Computed values

Within DFT-HSE06, Ru2Ni (C2/c, no. 15) is found to have a D(E) averaged from about 0.2 eV below to about 0.2 eV above E_F of 0.653 states/eV per atom. Within MACE-MPA-0 (machine-learned potential), La2Co4Ge3As (Amm2, no. 38) is found to have a formation energy per atom of -0.6 eV atom⁻¹.